Computed values

DFT (r2SCAN) predicts that the ordered LiBa0.5Sr0.5H3(110) surface (Fm-3m) has a valence band maximum below the vacuum level of 5.25 eV.

DFT (r2SCAN) predicts that the PbSrGeO4(010) surface (P212121) has a valence band maximum below the vacuum level of 6.18 eV.

DFT (r2SCAN) predicts that the Ti2Al2BaO8(001) surface (C2/c) has a valence band maximum below the vacuum level of 6.16 eV.

DFT (r2SCAN) gives the (001) surface of Ca2MnO4 (I41/acd) a valence band maximum below the vacuum level of 4.27 eV.

r²SCAN+D4 predicts that the BiTeO3I(100) surface (P21/c) has a valence band maximum below the vacuum level of 6.51 eV.

r²SCAN+rVV10 predicts that the BeCdSe2(112) surface (P-4m2) has a valence band maximum below the vacuum level of 5.91 eV.

DFT (r2SCAN) predicts that the (100) surface of GeSiSe4 (I-4) has a valence band maximum below the vacuum level of 5.89 eV.

DFT (r2SCAN) predicts that the GaSbO4(010) surface (Cmmm) has a valence band maximum below the vacuum level of 8.11 eV.